{"compound": "AlGaNSb", "space_group": "#156", "method": "LDA (VWN)", "remark": "doubtful", "⟨v_F⟩ [10⁵ m/s]": 4.228}
{"compound": "FeCoMnNi", "space_group": "P4mm", "method": "GGA-PBE", "remark": "doubtful", "⟨v_F⟩ [10⁵ m/s]": 2.397}
{"compound": "MnV", "space_group": "#221", "method": "TPSS", "⟨v_F⟩ [10⁵ m/s]": 5.533}
{"compound": "FeMnNi", "space_group": "#44", "method": "TPSS", "remark": "doubtful", "⟨v_F⟩ [10⁵ m/s]": 2.187}